Computed values

monolayer NbOI2 in the NbOI2-type structure, under +4% biaxial strain, relaxed from a polar initial structure by r²SCAN (remark: not checked against measurements) -> 2D stress along the metal-oxygen chain axis (positive if tensile) 2.43 N/m, 2D stress along the halogen-bridged axis (positive if tensile) 2.58 N/m